Relaxed structures from a DFT study of O2 adsorbed on fluorinated bixbyite Y2O3(111), with 9.3 F per nm²

They can include metastable forms and reference structures, such as a clean host or a free molecule. Learned potentials proposed many of the starting structures, and made any amorphous part.

A slab (F18O65Y48, net moment 2 μB), relaxed in r2SCAN+rVV10 with the first 40 atoms held:
131
Lattice="14.9658 0 0 -7.4829 12.9608 0 0 0 25" pbc="T T F"
O -0.028 6.558 5
O -1.793 9.699 5
O 1.81 9.658 5.001
O 3.585 6.307 5.317
O -3.818 6.697 5.316
O 0.222 12.912 5.317
O 9.199 3.11 5.449
O 7.665 6.412 5.45
O 10.955 0.029 5.457
O 5.573 3.434 5.451
O 2.027 3.454 5.459
O 9.457 9.473 5.458
Y 7.277 2.026 5.811
Y 9.565 5.29 5.811
Y 5.596 5.64 5.811
Y -0.003 8.639 5.75
Y -1.866 5.791 5.893
Y 3.393 8.45 5.894
Y -1.538 11.675 5.894
Y 11.103 2.109 6.04
Y 3.754 2.286 6.041
Y 1.62 5.535 6.039
Y 7.582 8.562 6.041
Y -3.504 8.785 6.039
Y 1.873 11.597 6.039
Y 0.318 2.337 6.259
Y -5.621 11.512 6.259
Y 5.294 12.068 6.259
O 1.976 0.774 6.368
O 13.301 1.325 6.368
O 7.161 10.857 6.368
O 5.379 0.816 6.641
O 11.563 4.25 6.64
O 5.496 7.889 6.642
O -0.355 4.382 6.806
O 3.86 10.463 6.805
O -3.515 11.072 6.805
O -1.696 7.598 7.076
O 1.743 7.694 7.076
O -0.058 10.624 7.076
O 7.548 2.286 7.984
O 5.683 5.309 7.972
O 9.228 5.397 7.983
O 11.056 1.891 8.204
O 3.577 2.445 8.212
O 7.796 8.619 8.214
O 1.981 5.157 8.346
O 2.048 12.113 8.341
O 0.321 2.217 8.427
O -4.04 8.643 8.351
O -5.744 11.554 8.42
O 5.407 12.133 8.424
Y 2.064 0.861 8.846
Y 11.04 4.176 8.831
Y 5.821 7.449 8.821
Y 5.587 1.32 8.903
Y 13.178 1.356 8.861
Y 7.201 10.742 8.863
Y 0.006 4.378 9.003
Y -3.713 10.754 8.998
Y 3.692 10.785 8.995
Y 9.124 1.186 9.115
Y 3.94 4.467 9.122
Y 9.361 7.297 9.137
Y 7.486 4.312 9.156
Y 1.855 7.304 9.196
Y -2.106 7.698 9.195
Y 0.236 10.918 9.191
O -3.506 12.891 9.61
F -0.003 0.006 9.706
O 7.254 0.038 9.749
O -1.969 3.471 9.686
O -0.194 6.565 9.683
O 1.92 9.537 9.708
O 5.456 9.507 9.67
O -1.731 9.843 9.693
O 11.285 6.217 9.846
O 3.915 6.674 9.823
O 5.681 3.288 9.902
O 9.345 3.311 9.96
O 7.421 6.411 9.967
O 12.914 1 11.145
O 1.933 1.202 11.133
O 7.586 10.688 11.178
O 0.189 4.285 11.284
O -3.933 10.684 11.317
O 3.769 11.018 11.297
O 9.446 0.94 11.366
O 3.559 4.273 11.361
O 9.383 7.717 11.388
O 1.821 7.463 11.511
O -1.955 7.651 11.507
O 0.1 10.84 11.505
O 5.566 1.141 11.575
F 5.656 7.566 11.624
O 7.476 4.274 11.705
F 11.2 4.26 11.707
Y 3.732 0.013 11.81
Y 5.622 9.825 11.827
Y 0.009 0.128 11.921
Y -1.714 3.149 11.903
Y -0.072 6.471 11.932
Y -1.847 9.79 11.94
Y 7.409 0.019 11.974
Y 5.513 3.246 12.046
Y 3.644 6.408 12.015
Y -3.739 6.557 12.03
Y 1.911 9.698 11.954
Y 9.292 3.127 12.099
Y 7.553 6.425 12.096
Y 11.232 0.01 12.26
Y 1.76 3.143 12.315
Y 9.313 9.757 12.269
O -0.08 2.05 12.903
F -1.833 5.318 12.937
F 3.814 8.73 12.914
F -0.009 8.657 13.029
F -1.995 11.829 12.984
F 5.759 11.869 13.019
F -5.699 12.024 13.01
F 11.266 2.132 13.145
F 5.483 5.463 13.08
F 9.427 5.518 13.109
F 7.405 8.682 13.119
F 7.653 1.983 13.191
F 3.624 2.127 13.185
F 1.853 5.341 13.217
F -3.806 8.653 13.217
F 2.028 11.803 13.234
O 9.195 9.96 15.039
O 8.272 10.528 15.564

A slab (F18O65Y48, net moment 2 μB), relaxed in r2SCAN+rVV10 with the first 40 atoms held:
131
Lattice="14.9658 0 0 -7.4829 12.9608 0 0 0 25" pbc="T T F"
O -0.028 6.558 5
O -1.793 9.699 5
O 1.81 9.658 5.001
O 3.585 6.307 5.317
O -3.818 6.697 5.316
O 0.222 12.912 5.317
O 9.199 3.11 5.449
O 7.665 6.412 5.45
O 10.955 0.029 5.457
O 5.573 3.434 5.451
O 2.027 3.454 5.459
O 9.457 9.473 5.458
Y 7.277 2.026 5.811
Y 9.565 5.29 5.811
Y 5.596 5.64 5.811
Y -0.003 8.639 5.75
Y -1.866 5.791 5.893
Y 3.393 8.45 5.894
Y -1.538 11.675 5.894
Y 11.103 2.109 6.04
Y 3.754 2.286 6.041
Y 1.62 5.535 6.039
Y 7.582 8.562 6.041
Y -3.504 8.785 6.039
Y 1.873 11.597 6.039
Y 0.318 2.337 6.259
Y -5.621 11.512 6.259
Y 5.294 12.068 6.259
O 1.976 0.774 6.368
O 13.301 1.325 6.368
O 7.161 10.857 6.368
O 5.379 0.816 6.641
O 11.563 4.25 6.64
O 5.496 7.889 6.642
O -0.355 4.382 6.806
O 3.86 10.463 6.805
O -3.515 11.072 6.805
O -1.696 7.598 7.076
O 1.743 7.694 7.076
O -0.058 10.624 7.076
O 7.548 2.286 7.984
O 5.683 5.309 7.972
O 9.227 5.397 7.982
O 11.056 1.891 8.204
O 3.577 2.445 8.213
O 7.795 8.62 8.214
O 1.982 5.156 8.346
O 2.049 12.113 8.341
O 0.32 2.216 8.427
O -4.04 8.643 8.351
O -5.744 11.554 8.421
O 5.406 12.133 8.424
Y 2.064 0.861 8.847
Y 11.04 4.176 8.831
Y 5.821 7.449 8.821
Y 5.587 1.32 8.903
Y 13.178 1.356 8.861
Y 7.201 10.742 8.863
Y 0.006 4.378 9.003
Y -3.713 10.754 8.998
Y 3.692 10.785 8.995
Y 9.124 1.186 9.114
Y 3.94 4.467 9.122
Y 9.361 7.298 9.137
Y 7.486 4.312 9.156
Y 1.856 7.304 9.196
Y -2.106 7.698 9.195
Y 0.236 10.918 9.19
O -3.506 12.89 9.611
F -0.003 0.006 9.708
O 7.254 0.038 9.749
O -1.97 3.471 9.686
O -0.194 6.565 9.683
O 1.92 9.537 9.707
O 5.455 9.507 9.671
O -1.731 9.843 9.692
O 11.285 6.217 9.845
O 3.916 6.674 9.824
O 5.682 3.288 9.902
O 9.346 3.311 9.96
O 7.421 6.411 9.967
O 12.913 1.001 11.145
O 1.933 1.203 11.134
O 7.584 10.687 11.178
O 0.189 4.285 11.284
O -3.931 10.682 11.318
O 3.768 11.017 11.296
O 9.445 0.94 11.365
O 3.559 4.273 11.361
O 9.384 7.72 11.386
O 1.821 7.463 11.511
O -1.955 7.652 11.507
O 0.1 10.84 11.504
O 5.567 1.141 11.576
F 5.657 7.567 11.625
O 7.477 4.275 11.706
F 11.199 4.261 11.71
Y 3.732 0.013 11.812
Y 5.62 9.825 11.828
Y 0.009 0.128 11.923
Y -1.714 3.15 11.903
Y -0.072 6.471 11.932
Y -1.846 9.79 11.938
Y 7.409 0.019 11.974
Y 5.513 3.246 12.046
Y 3.644 6.408 12.015
Y -3.74 6.558 12.03
Y 1.91 9.697 11.954
Y 9.292 3.126 12.099
Y 7.554 6.426 12.096
Y 11.232 0.01 12.26
Y 1.76 3.143 12.315
Y 9.31 9.762 12.267
O -0.081 2.051 12.903
F -1.833 5.318 12.937
F 3.813 8.73 12.914
F -0.009 8.657 13.029
F -1.994 11.828 12.985
F 5.756 11.87 13.017
F -5.697 12.022 13.007
F 11.265 2.131 13.146
F 5.483 5.463 13.08
F 9.427 5.525 13.113
F 7.412 8.675 13.122
F 7.653 1.983 13.191
F 3.624 2.127 13.185
F 1.853 5.342 13.217
F -3.808 8.646 13.223
F 2.027 11.804 13.234
O -5.714 9.921 15.027
O 9.246 8.942 15.728

A slab (F18O65Y48, net moment 2 μB), relaxed in r2SCAN+rVV10 with the first 40 atoms held:
131
Lattice="14.9658 0 0 -7.4829 12.9608 0 0 0 25" pbc="T T F"
O -0.028 6.558 5
O -1.793 9.699 5
O 1.81 9.658 5.001
O 3.585 6.307 5.317
O -3.818 6.697 5.316
O 0.222 12.912 5.317
O 9.199 3.11 5.449
O 7.665 6.412 5.45
O 10.955 0.029 5.457
O 5.573 3.434 5.451
O 2.027 3.454 5.459
O 9.457 9.473 5.458
Y 7.277 2.026 5.811
Y 9.565 5.29 5.811
Y 5.596 5.64 5.811
Y -0.003 8.639 5.75
Y -1.866 5.791 5.893
Y 3.393 8.45 5.894
Y -1.538 11.675 5.894
Y 11.103 2.109 6.04
Y 3.754 2.286 6.041
Y 1.62 5.535 6.039
Y 7.582 8.562 6.041
Y -3.504 8.785 6.039
Y 1.873 11.597 6.039
Y 0.318 2.337 6.259
Y -5.621 11.512 6.259
Y 5.294 12.068 6.259
O 1.976 0.774 6.368
O 13.301 1.325 6.368
O 7.161 10.857 6.368
O 5.379 0.816 6.641
O 11.563 4.25 6.64
O 5.496 7.889 6.642
O -0.355 4.382 6.806
O 3.86 10.463 6.805
O -3.515 11.072 6.805
O -1.696 7.598 7.076
O 1.743 7.694 7.076
O -0.058 10.624 7.076
O 7.549 2.284 7.984
O 5.681 5.308 7.972
O 9.226 5.394 7.982
O 11.057 1.891 8.205
O 3.576 2.445 8.213
O 7.794 8.619 8.213
O 1.982 5.157 8.348
O 2.048 12.114 8.341
O 0.321 2.217 8.428
O -4.041 8.644 8.35
O -5.744 11.555 8.42
O 5.407 12.133 8.424
Y 2.065 0.861 8.848
Y 11.04 4.176 8.832
Y 5.82 7.449 8.82
Y 5.588 1.319 8.903
Y 13.178 1.355 8.863
Y 7.2 10.742 8.86
Y 0.005 4.378 9.004
Y -3.712 10.755 8.995
Y 3.692 10.788 8.997
Y 9.126 1.186 9.117
Y 3.94 4.466 9.123
Y 9.36 7.296 9.132
Y 7.485 4.311 9.156
Y 1.856 7.304 9.197
Y -2.106 7.699 9.194
Y 0.236 10.918 9.19
O -3.504 12.891 9.611
F -0.003 0.007 9.709
O -1.968 3.468 9.686
O -0.195 6.566 9.685
O 1.922 9.537 9.708
O 5.452 9.506 9.67
O -1.731 9.842 9.689
O 7.256 0.039 9.751
O 11.286 6.22 9.84
O 3.918 6.674 9.828
O 5.681 3.286 9.902
O 9.344 3.311 9.958
O 7.418 6.411 9.967
O 1.934 1.195 11.14
O 12.913 0.996 11.151
O 7.587 10.681 11.163
O 0.19 4.285 11.285
O -3.928 10.684 11.313
O 3.769 11.022 11.305
O 9.45 0.941 11.37
O 3.558 4.272 11.362
O 9.382 7.713 11.379
O 1.821 7.461 11.512
O -1.959 7.654 11.511
O 0.095 10.837 11.498
O 5.569 1.138 11.579
F 5.661 7.57 11.639
O 7.476 4.276 11.704
F 11.199 4.269 11.689
Y 3.737 0.01 11.813
Y 5.622 9.826 11.826
Y 0.011 0.124 11.924
Y -1.717 3.148 11.904
Y -0.073 6.47 11.933
Y -1.846 9.792 11.936
Y 7.415 0.016 11.976
Y 5.514 3.244 12.047
Y 3.644 6.407 12.017
Y -3.742 6.557 12.027
Y 1.908 9.697 11.952
Y 9.294 3.13 12.097
Y 7.555 6.423 12.096
Y 9.31 9.756 12.249
Y 11.233 0.015 12.277
Y 1.76 3.142 12.317
O -0.081 2.048 12.903
F -1.836 5.316 12.935
F 3.811 8.734 12.917
F -0.008 8.658 13.029
F -1.993 11.826 12.987
F 5.78 11.854 13.01
F -5.704 11.994 13.021
F 11.272 2.161 13.128
F 5.482 5.459 13.081
F 9.429 5.516 13.107
F 7.431 8.693 13.13
F 7.657 1.984 13.192
F 3.625 2.126 13.186
F 1.853 5.34 13.219
F -3.835 8.658 13.227
F 1.993 11.798 13.22
O 3.995 12.909 15.047
O 4.058 11.864 15.642

A slab (F18O65Y48, net moment 2 μB), relaxed in r2SCAN+rVV10 with the first 40 atoms held:
131
Lattice="14.9658 0 0 -7.4829 12.9608 0 0 0 25" pbc="T T F"
O -0.028 6.558 5
O -1.793 9.699 5
O 1.81 9.658 5.001
O 3.585 6.307 5.317
O -3.818 6.697 5.316
O 0.222 12.912 5.317
O 9.199 3.11 5.449
O 7.665 6.412 5.45
O 10.955 0.029 5.457
O 5.573 3.434 5.451
O 2.027 3.454 5.459
O 9.457 9.473 5.458
Y 7.277 2.026 5.811
Y 9.565 5.29 5.811
Y 5.596 5.64 5.811
Y -0.003 8.639 5.75
Y -1.866 5.791 5.893
Y 3.393 8.45 5.894
Y -1.538 11.675 5.894
Y 11.103 2.109 6.04
Y 3.754 2.286 6.041
Y 1.62 5.535 6.039
Y 7.582 8.562 6.041
Y -3.504 8.785 6.039
Y 1.873 11.597 6.039
Y 0.318 2.337 6.259
Y -5.621 11.512 6.259
Y 5.294 12.068 6.259
O 1.976 0.774 6.368
O 13.301 1.325 6.368
O 7.161 10.857 6.368
O 5.379 0.816 6.641
O 11.563 4.25 6.64
O 5.496 7.889 6.642
O -0.355 4.382 6.806
O 3.86 10.463 6.805
O -3.515 11.072 6.805
O -1.696 7.598 7.076
O 1.743 7.694 7.076
O -0.058 10.624 7.076
O 7.548 2.285 7.984
O 5.681 5.308 7.972
O 9.226 5.395 7.981
O 11.057 1.891 8.205
O 3.577 2.444 8.213
O 7.794 8.619 8.213
O 1.982 5.157 8.347
O 2.049 12.113 8.341
O 0.322 2.216 8.428
O -4.041 8.644 8.35
O -5.743 11.555 8.42
O 5.407 12.133 8.424
Y 2.065 0.861 8.849
Y 11.04 4.176 8.832
Y 5.82 7.45 8.82
Y 5.589 1.319 8.903
Y 13.179 1.355 8.863
Y 7.2 10.742 8.861
Y 0.005 4.378 9.004
Y -3.712 10.755 8.996
Y 3.692 10.788 8.997
Y 9.126 1.186 9.116
Y 3.94 4.466 9.123
Y 9.36 7.295 9.133
Y 7.484 4.311 9.155
Y 1.856 7.303 9.197
Y -2.107 7.698 9.194
Y 0.236 10.919 9.19
O -3.503 12.892 9.613
F -0.003 0.007 9.71
O -1.968 3.469 9.686
O -0.195 6.566 9.685
O 1.921 9.537 9.707
O 5.452 9.507 9.671
O -1.731 9.842 9.688
O 7.257 0.039 9.752
O 11.286 6.22 9.84
O 3.917 6.674 9.827
O 5.68 3.286 9.902
O 9.343 3.312 9.957
O 7.418 6.409 9.968
O 1.936 1.195 11.141
O 12.913 0.997 11.151
O 7.587 10.681 11.164
O 0.189 4.284 11.285
O -3.928 10.684 11.313
O 3.767 11.02 11.307
O 9.455 0.942 11.366
O 3.558 4.272 11.361
O 9.382 7.712 11.379
O 1.82 7.461 11.511
O -1.959 7.654 11.511
O 0.095 10.835 11.497
O 5.573 1.139 11.585
F 5.662 7.569 11.638
O 7.475 4.273 11.707
F 11.2 4.268 11.689
Y 3.739 0.011 11.814
Y 5.622 9.826 11.828
Y 0.011 0.124 11.925
Y -1.716 3.149 11.903
Y -0.074 6.47 11.933
Y -1.847 9.792 11.936
Y 7.421 0.014 11.979
Y 5.511 3.245 12.047
Y 3.643 6.407 12.017
Y -3.743 6.557 12.027
Y 1.907 9.696 11.952
Y 9.295 3.129 12.096
Y 7.555 6.422 12.097
Y 9.31 9.756 12.249
Y 11.236 0.011 12.276
Y 1.76 3.142 12.317
O -0.081 2.049 12.903
F -1.837 5.316 12.936
F 3.81 8.73 12.914
F -0.008 8.657 13.029
F -1.992 11.824 12.988
F 5.778 11.858 13.006
F -5.703 11.994 13.02
F 11.268 2.161 13.133
F 5.481 5.46 13.081
F 9.43 5.515 13.107
F 7.431 8.692 13.13
F 7.672 1.977 13.2
F 3.624 2.128 13.187
F 1.853 5.34 13.219
F -3.835 8.657 13.227
F 1.98 11.813 13.215
O 3.97 12.927 15.047
O 10.592 0.459 15.73

A slab (F18O65Y48, net moment 2 μB), relaxed in r2SCAN+rVV10 with the first 40 atoms held:
131
Lattice="14.9658 0 0 -7.4829 12.9608 0 0 0 25" pbc="T T F"
O -0.028 6.558 5
O -1.793 9.699 5
O 1.81 9.658 5.001
O 3.585 6.307 5.317
O -3.818 6.697 5.316
O 0.222 12.912 5.317
O 9.199 3.11 5.449
O 7.665 6.412 5.45
O 10.955 0.029 5.457
O 5.573 3.434 5.451
O 2.027 3.454 5.459
O 9.457 9.473 5.458
Y 7.277 2.026 5.811
Y 9.565 5.29 5.811
Y 5.596 5.64 5.811
Y -0.003 8.639 5.75
Y -1.866 5.791 5.893
Y 3.393 8.45 5.894
Y -1.538 11.675 5.894
Y 11.103 2.109 6.04
Y 3.754 2.286 6.041
Y 1.62 5.535 6.039
Y 7.582 8.562 6.041
Y -3.504 8.785 6.039
Y 1.873 11.597 6.039
Y 0.318 2.337 6.259
Y -5.621 11.512 6.259
Y 5.294 12.068 6.259
O 1.976 0.774 6.368
O 13.301 1.325 6.368
O 7.161 10.857 6.368
O 5.379 0.816 6.641
O 11.563 4.25 6.64
O 5.496 7.889 6.642
O -0.355 4.382 6.806
O 3.86 10.463 6.805
O -3.515 11.072 6.805
O -1.696 7.598 7.076
O 1.743 7.694 7.076
O -0.058 10.624 7.076
O 7.548 2.285 7.984
O 5.682 5.308 7.97
O 9.228 5.394 7.981
O 11.056 1.891 8.204
O 3.575 2.444 8.213
O 7.796 8.62 8.212
O 1.98 5.157 8.347
O 2.049 12.113 8.341
O 0.321 2.217 8.428
O -4.038 8.644 8.352
O -5.743 11.553 8.421
O 5.406 12.133 8.423
Y 2.063 0.86 8.847
Y 11.041 4.176 8.831
Y 5.821 7.449 8.82
Y 5.586 1.32 8.905
Y 13.179 1.356 8.862
Y 7.2 10.742 8.86
Y 0.005 4.378 9.004
Y -3.71 10.755 8.997
Y 3.692 10.785 8.994
Y 9.125 1.186 9.114
Y 3.94 4.467 9.121
Y 9.361 7.295 9.131
Y 7.486 4.312 9.155
Y 1.856 7.303 9.197
Y -2.106 7.701 9.198
Y 0.238 10.918 9.19
O -3.507 12.89 9.611
F -0.003 0.007 9.708
O 7.254 0.037 9.747
O -1.969 3.47 9.686
O -0.197 6.567 9.687
O 1.921 9.536 9.707
O 5.454 9.506 9.67
O -1.727 9.845 9.694
O 11.288 6.218 9.844
O 3.919 6.673 9.825
O 5.681 3.29 9.899
O 9.346 3.311 9.959
O 7.418 6.41 9.964
O 12.915 1 11.146
O 1.932 1.196 11.139
O 7.581 10.688 11.169
O 0.19 4.284 11.284
O -3.923 10.68 11.32
O 3.77 11.019 11.295
O 9.445 0.941 11.366
O 3.558 4.272 11.361
O 9.377 7.713 11.371
O 1.825 7.458 11.507
O -1.962 7.661 11.522
O 0.102 10.842 11.507
O 5.565 1.144 11.564
F 5.662 7.571 11.635
O 7.477 4.275 11.701
F 11.2 4.261 11.706
Y 3.734 0.013 11.812
Y 5.62 9.827 11.827
Y 0.008 0.125 11.925
Y -1.714 3.149 11.904
Y -0.071 6.471 11.933
Y -1.839 9.799 11.946
Y 7.408 0.023 11.97
Y 5.514 3.247 12.044
Y 3.646 6.406 12.015
Y -3.746 6.558 12.031
Y 1.914 9.695 11.952
Y 9.292 3.128 12.097
Y 7.555 6.424 12.093
Y 9.307 9.753 12.249
Y 11.231 0.01 12.26
Y 1.76 3.142 12.316
O -0.08 2.05 12.903
F -1.833 5.319 12.935
F 3.813 8.731 12.913
F 0.016 8.648 13.019
F -1.99 11.847 12.975
F 5.757 11.87 13.016
F -5.704 11.995 13.018
F 11.265 2.133 13.144
F 5.485 5.46 13.078
F 9.425 5.517 13.106
F 7.429 8.692 13.127
F 7.646 1.987 13.186
F 3.626 2.123 13.183
F 1.852 5.34 13.218
F -3.874 8.63 13.237
F 2.032 11.801 13.235
O -1.818 9.693 14.984
O -1.778 8.605 15.501
